1. A15 Nb3Al (Pm-3n), Au substituting for Nb, 1 in 24: MS-B86bl density of states within about 0.4 eV of the Fermi level 1.013 states/eV per atom
2. Nb3Cu (P4/nmm), neutral antisite Cu on the Nb sublattice (Cu_Nb) (next to 1 Cu and 13 Nb), supercell size: 32 atoms: r²SCAN+SOC density of states within about 0.4 eV of the Fermi level 0.789 states/eV per atom
3. La3RhPt2Sn3 (P31m), neutral Sn-site vacancy (V_Sn), supercell size: 27 atoms: hybrid DFT (HSE06) density of states within about 0.4 eV of the Fermi level 0.377 states/eV per atom
4. CaAu2Ge2 (Fmmm): mBEEF density of states within about 0.4 eV of the Fermi level 0.302 states/eV per atom
5. FeRh2Co (I-4m2), neutral Rh vacancy (site 2 of 2), 32-atom cell: DFT (r2SCAN) density of states within about 0.4 eV of the Fermi level 0.866 states/eV per atom, spin polarisation near the Fermi level -31.81 %, net spin moment of the cell 54.25 μB, largest spin moment on one atom 3.300 μB
6. SnGe5 (P21/m), Ga substituting for Sn, 1 in 8: DFT (r2SCAN) density of states within about 0.4 eV of the Fermi level 0.105 states/eV per atom
7. BaZnAl3 (I4mm), Cd on the Al site (Cd_Al) (5-fold site), substitution level 1/15: DFT (r2SCAN) density of states within about 0.4 eV of the Fermi level 0.359 states/eV per atom
8. PtPd4Ni4 (I4/mmm), Co substituting for Ni, 1 in 12: DFT (PBEsol) density of states within about 0.4 eV of the Fermi level 1.418 states/eV per atom, spin polarisation near the Fermi level -53.13 %, net spin moment of the cell 15.53 μB, largest spin moment on one atom 2.075 μB